InGaZnO<sub>4</sub> (amorphous, low density, 5.24 g/cm³), Ga atom (bonded to 4 O; 3.56 Å from the defect) at interstitial H (charge +1; as a hydroxyl; nearest metals Ga at 2.4 Å, Ga at 2.6 Å, In at 2.8 Å, In at 3.1 Å and Zn at 3.3 Å)
functional: LAK on r2SCAN geometries
remark: such values missed their lab check; a learned potential made the glass; includes a lasting rearrangement of the glass
quadrupole coupling C_Q of ⁷¹Ga: -6.5 MHz

hexagonal lanthanum(III) oxide in P-3m1, #164, complex formed by La-site Y and an O self-interstitial, charge -1, spin 1/2, about Cs symmetry, nucleus: La with 8 O at 2.37 to 3.21 Å, 2.39 Å from the atom with the most spin, mean of 2 alike
functional: HSE06
remark: this charge is never the stable one
net spin on the atom (in its Voronoi cell): -0.009 electrons
net p spin on the atom (in its PAW sphere): -0.001 electrons
net d spin on the atom (in its PAW sphere): -0.004 electrons
net f spin on the atom (in its PAW sphere): -0.002 electrons

bare (100) facet of MgO, band of the antisymmetric deformation of CH3 bonded to Mg and Si (mixed with the antisymmetric deformation of CH3 bonded to N; antisymmetric deformation of CH3 bonded to Si; 3 modes per cell) at the reacting site after the step SiMe3(NMe2) → SiMe3* + NMe2*, simulation cell of 1.4 nm²
functional: r2SCAN+rVV10
remark: such values missed their lab check in r2SCAN+rVV10; the product may have lower forms
harmonic wavenumber (intensity-weighted mean): 1449 cm-1
harmonic wavenumber with D in place of H: 1046 cm-1

gas-phase dissociative electron attachment e⁻ + Se(NH2)(OtBu) → Se(NH2) + OtBu⁻
functional: CCSD(T)//ωB97X-D3(BJ)
remark: not checked against measurements
thermochemical threshold energy at 0 K: 0.51 eV

tungsten semicarbide (W<sub>2</sub>C) in P-31m, #162, bound F–vacancy pair, with the vacancy on the W site,, F adjacent to 3 W and 1 C, including the cost of creating the W vacancy, relative to gas-phase F<sub>2</sub> and pure tungsten
functional: PBEsol on rescaled r2SCAN geometries
remark: not checked against measurements
solution energy (without zero-point energy): 0.20 eV
solution energy (with zero-point energy from r2SCAN): 0.23 eV

the reactant complex of the gas-phase protolysis Ni(acac)2 + HN(CH3)2 → Ni(N(CH3)2)(acac) + Hacac, triplet; Hacac: acetylacetone (enol), acac: acetylacetonate
functional: ωB97X-V
Ni-O distance (bond that the reaction breaks): 1.99 Å
Ni-O Mayer bond order (bond that the reaction breaks): 0.94
H-N distance (bond that the reaction breaks): 1.02 Å
H-N Mayer bond order (bond that the reaction breaks): 0.96
Ni-N distance (bond that the reaction forms): 2.08 Å
Ni-N Mayer bond order (bond that the reaction forms): 0.41

an α-In2Se3-type monolayer of In2SeTe2 (Te-In-Se-In-Te from the bottom), in a form that is polar, but stacked as AbBaC, on its own relaxed lattice
functional: r2SCAN
remark: not checked against measurements
energy relative to the polar form: 12.65 meV per 5-atom cell

polar orthorhombic (Pca21) HfO<sub>2</sub> with Mg on 6.25% of the cation sites and Mo on 6.25% of the cation sites, mechanically free, single SQS configuration Hf<sub>28</sub>Mg<sub>2</sub>Mo<sub>2</sub>O<sub>64</sub>, uniform polarization flip, spacer layers turn polar and polar layers turn into spacers
functional: r2SCAN+rVV10
remark: this method missed its lab check; another path to the same state is lower; real films switch at far lower fields
intrinsic coercive field from the path's steepest slope (forward): 14.6 MV/cm
intrinsic coercive field from the path's steepest slope (backward): 11.9 MV/cm

beta-trisilicon tetranitride in P6<sub>3</sub>/m, #176, complex formed by Si-site Al and a missing N atom, N site in a shell of 3 Si, mean radius 1.73 Å, charge states +1 and 0 with net moments of 1 μB and 0 μB respectively
functional: DD-r2SCAN
remark: one charge is never the lowest (negative U); such values missed their lab check
vertical emission energy if radiative (electron capture at charge +1): 4.03 eV
vertical photoionization energy (hole release from charge +1): 2.92 eV

the aqueous cleavage of the Si-O bond of SiF3-OSiH3 (a cluster model of SiO2) by acid hydrolysis with H3O⁺, no further explicit waters, etchant at 1 mol/L, associative path
functional: DLPNO-CCSD(T)/CBS//B3LYP-D4 plus ωB97M-V/SMD solvation
remark: this method missed its lab check; the change with temperature is unreliable; with so few waters the barrier may be far off
log10 of the Eyring rate per bond in s⁻¹ (80 °C, 1 mol/L of etchant): -5.2
log10 of the Eyring rate per bond in s⁻¹ (160 °C, 1 mol/L of etchant): -3.0

reaction Ir(EtCp)(cod)* → Ir(EtCp)* + cod* on Ir(211) precovered with 7.7 O per nm², 1.82 nm² cell, cod: 1,5-cyclooctadiene
functional: harmonic transition-state theory on r2SCAN+rVV10//rev-vdW-DF2
remark: the same calculation in rev-vdW-DF2 missed its lab check on clean surfaces' barriers; may be too fast, as any rise to the separated fragments isn't counted
log10 of the forward rate constant in s⁻¹ (200 °C): 0.5
log10 of the forward rate constant in s⁻¹ (300 °C): 2.9
log10 of the forward rate constant in s⁻¹ (400 °C): 4.6

monoclinic hafnium dioxide in P2<sub>1</sub>/c, #14, complex formed by Hf-site Ca and a H interstitial defect, spin magnetic moments of 0 and 1 μB in charge states +1 and 0, respectively, metastable in charge state 0
functional: HISS
remark: one charge is never the lowest (negative U); the carrier changes its orbital on the way; one vibration describes it poorly; from an extrapolated curve; such barriers missed their lab check, and real ones can be far lower
classical capture barrier from the configuration-coordinate curves (electron capture at charge +1): 0.00 eV
Marcus capture barrier (electron capture at charge +1): 0.02 eV